First-principles data

r2SCAN meta-GGA gives MoSi2-type Ti2Pd a thermal expansion at 300 K (a) of 5.8 ppm/K, a thermal expansion at 300 K (b) of 5.8 ppm/K and a thermal expansion at 300 K (c) of 18.6 ppm/K.

r2SCAN+rVV10 predicts that Sc2TeS2 in Immm has a thermal expansion at 300 K (a) of 7.5 ppm/K, a thermal expansion at 300 K (b) of 5.2 ppm/K and a thermal expansion at 300 K (c) of 13.5 ppm/K.